Simulation summary

Task: estimate the r²SCAN result for the (302) surface of orthorhombic MgO2Sr in #62.
Answer: surface energy 1.16 J/m2

Task: estimate the r2SCAN+rVV10 result for the (001) surface of monoclinic K4Se3Zn in #11.
Answer: surface energy 0.23 J/m2

Q: What does r2SCAN+rVV10 give for the (100) surface of orthorhombic PoTe5Y4 in #43?
A: The surface energy is 0.50 J/m2.

Task: estimate the r²SCAN result for the (102) surface of tetragonal Al2BeC2 in #122.
Answer: surface energy 2.22 J/m2